Calculated properties

AuLaS2SeSr [Cmcm, No. 63] by r2SCAN+rVV10 → nearest-neighbour Au–S distance 2.49 Å, nearest-neighbour Au–Se distance 2.68 Å, nearest-neighbour La–S distance 2.92 Å, nearest-neighbour Sr–Se distance 3.08 Å
CaPt2Sb2 [P2_1/m, No. 11] by r²SCAN → nearest-neighbour Pt–Sb distance 2.62 Å, nearest-neighbour Ca–Pt distance 3.09 Å
C16H20Mo6N6NiO22 [P-1, No. 2] by r2SCAN+rVV10 → nearest-neighbour O–H distance 0.97 Å, nearest-neighbour N–H distance 1.02 Å, nearest-neighbour C–H distance 1.08 Å, nearest-neighbour C–N distance 1.34 Å, shortest C–C bond length 1.37 Å, nearest-neighbour Mo–O distance 1.70 Å
Co2VZn [P4/mmm, No. 123] by r²SCAN → nearest-neighbour V–Co distance 2.44 Å, nearest-neighbour Co–Zn distance 2.53 Å
Al2Cu2Zr [P4/nmm, No. 129] by r²SCAN → nearest-neighbour Cu–Al distance 2.28 Å, nearest-neighbour Zr–Cu distance 3.00 Å
As4BaCu2Sr [Amm2, No. 38] by r²SCAN → nearest-neighbour Cu–As distance 2.45 Å, nearest-neighbour Sr–As distance 3.28 Å, nearest-neighbour Ba–As distance 3.32 Å
Nb3Te5 [P1, No. 1] by r2SCAN+rVV10 → nearest-neighbour Nb–Te distance 2.68 Å
C9H20LiN3O2S [P-1, No. 2] by r2SCAN+rVV10 → nearest-neighbour C–H distance 1.08 Å, nearest-neighbour C–N distance 1.17 Å, nearest-neighbour O–S distance 1.45 Å, nearest-neighbour Li–O distance 1.89 Å
CuCr2WO8 [Cmmm] by r2SCAN+U → nearest-neighbour Cr–O distance 1.84 Å, nearest-neighbour W–O distance 1.90 Å, nearest-neighbour Cu–O distance 2.02 Å
Ga2In2Zn [R-3m, No. 166] by r²SCAN → nearest-neighbour Zn–Ga distance 2.70 Å, nearest-neighbour In–Ga distance 3.09 Å
C13H14Cl2N2O2RuS [P-1, No. 2] by r2SCAN+rVV10 → nearest-neighbour Ru–Cl distance 2.39 Å
La4Pd [I4/m, No. 87] by r²SCAN → nearest-neighbour La–Pd distance 3.15 Å
Br4O12Sr6Te4 [C2/m, No. 12] by r²SCAN → nearest-neighbour Te–O distance 1.85 Å, nearest-neighbour Sr–O distance 2.42 Å, nearest-neighbour Sr–Br distance 3.25 Å
Ir3Si2Y [P6/mmm, No. 191] by r²SCAN → nearest-neighbour Ir–Si distance 2.43 Å, nearest-neighbour Y–Si distance 3.19 Å
GdIPo [Pmmn, No. 59] by r2SCAN+rVV10 → nearest-neighbour Gd–I distance 3.06 Å, nearest-neighbour Gd–Po distance 3.15 Å
Ca3Cu2Mg [C2/m, No. 12] by r²SCAN → shortest Cu–Cu bond length 2.45 Å, nearest-neighbour Mg–Cu distance 2.72 Å, nearest-neighbour Ca–Cu distance 2.93 Å
Au3In2Sn [P21/m] by r²SCAN → nearest-neighbour Au–In distance 2.81 Å, nearest-neighbour Au–Sn distance 2.82 Å
NpO6Ti2 [C2/m, No. 12] by r²SCAN → nearest-neighbour Ti–O distance 1.86 Å, nearest-neighbour Np–O distance 2.24 Å
Ti10Sn6Sb [P-31m] by r²SCAN → nearest-neighbour Ti–Sb distance 2.67 Å, shortest Ti–Ti bond length 2.79 Å, nearest-neighbour Ti–Sn distance 2.82 Å
C11H10BrF3N2O3S [P-1, No. 2] by r2SCAN+rVV10 → nearest-neighbour C–H distance 1.08 Å, nearest-neighbour C–N distance 1.33 Å, nearest-neighbour C–F distance 1.34 Å, nearest-neighbour O–S distance 1.45 Å, nearest-neighbour N–Br distance 2.08 Å
O12Os3Tl2U [R-3m, No. 166] by r²SCAN → nearest-neighbour Os–O distance 1.88 Å, nearest-neighbour U–O distance 2.09 Å, nearest-neighbour Tl–O distance 2.83 Å
CoMnSe3Tl [P2_1/m, No. 11] by r²SCAN → nearest-neighbour Co–Se distance 2.38 Å, nearest-neighbour Mn–Se distance 2.51 Å, nearest-neighbour Tl–Se distance 3.29 Å
Al8CrZn2 [C2/m, No. 12] by r²SCAN → nearest-neighbour Zn–Al distance 2.73 Å, shortest Al–Al bond length 2.75 Å, nearest-neighbour Cr–Al distance 2.75 Å
Ba3GdLuS6 [R-3c, No. 167] by r2SCAN+rVV10 → nearest-neighbour Lu–S distance 2.65 Å, nearest-neighbour Gd–S distance 2.80 Å, nearest-neighbour Ba–S distance 3.14 Å